Computed values

We ran r²SCAN+rVV10 on an isolated (01-11)-oriented La2O3 film with 6 cation layers, taken from the hexagonal P-3m1 structure (2×1 slab supercell, top and bottom each binding 3 HF per 55 Å² cell, (hkl) in the 3.9 × 3.9 × 6.1 Å setting) (remark: not checked against measurements) and found that its average bond length of 3-fold coordinated surface O is 2.29 angstrom, its mean net Bader charge of surface O coordinated to 3 metal atoms is -1.33 e, its average bond length of 4-fold coordinated surface O is 2.40 angstrom, its mean net Bader charge of surface O coordinated to 4 metal atoms is -1.36 e, its average bond length of 5-fold coordinated surface O is 2.59 angstrom and its mean net Bader charge of surface O coordinated to 5 metal atoms is -1.38 e.
When a polar o-phase (Pca21) ZrO2 (101) film with 8 layers of metal ions and vacuum on both sides (polar c axis, 1 O adsorbed as peroxide per 37 Å² cell on each surface) is calculated with r²SCAN+rVV10 (remark: not checked against measurements; it may have no barrier to the lower form; only metastable), the mean cation–O bond length for 3-coordinate O on the negatively polarized surface is 2.15 angstrom, the mean Bader charge on O atoms coordinated to 3 cations on the negatively poled surface is -1.29 e, the mean bond length of peroxide O bound to 1 cation (at the polarization's negative face) is 2.00 Å, the mean Bader charge of peroxide O bound to 1 cation (at the polarization's negative face) is -0.57 e, the mean bond length of peroxide O bound to 2 cations (at the polarization's negative face) is 2.24 Å and the mean Bader charge of peroxide O bound to 2 cations (at the polarization's negative face) is -0.70 e.
We ran r²SCAN+rVV10 on an isolated TiO2(100) slab of 6 cation planes built from the α-PbO2-like Pbcn phase (3 adsorbed H2O per face per 27 Å² surface unit cell, indices based on a 4.5 × 5.5 × 4.9 Å unit cell) (remark: not checked against measurements) and found that its average bond length of 3-fold coordinated surface O is 1.97 angstrom, its mean net Bader charge of surface O coordinated to 3 metal atoms is -1.18 e, its average bond length d_avg between surface OH and its 1 coordinating cation is 1.86 angstrom, its average net charge from Bader analysis of surface OH coordinated to 1 metal center is -0.58 e, its avg. M–OH bond length (surface OH, bound to 2 cations) is 1.99 angstrom and its average net charge from Bader analysis of surface OH attached to 2 metal centers is -0.59 e.